BH$_{2}$Cl on Mo(321) by rev-vdW-DF2 (remark: some starts fell apart, so it may be short-lived) → d$_{min}$(B–Mo), adsorbate B to surface Mo 2.29 Å, d$_{min}$(H–Mo), adsorbate H to surface Mo 1.99 Å, d$_{min}$(Cl–Mo), adsorbate Cl to surface Mo 2.53 Å, internal B-H bond length of the adsorbate 1.27 Å, internal B-Cl bond length of the adsorbate 1.90 Å